{"compound": "Al4AsSb3", "space_group": "R3m", "system": "+3% biaxial strain in the (0001) plane", "method": "PBEsol", "mean atomic volume [Å³/atom]": 28.8}
{"compound": "ordered PbS0.125Se0.875", "space_group": "Amm2", "system": "+1% uniaxial strain along [100]", "method": "GFN1-xTB (tight binding)", "mean atomic volume [Å³/atom]": 26.2}
{"compound": "barium ferroniobate", "space_group": "P4/mmm", "system": "+3.6% uniaxial strain along [001]", "method": "r2SCAN", "remark": "not the ground state", "mean atomic volume [Å³/atom]": 13.7}
{"compound": "La3Ti2N3O4", "space_group": "I-4m2", "system": "-3% biaxial strain in the (001) plane", "method": "PBE", "mean atomic volume [Å³/atom]": 13.2}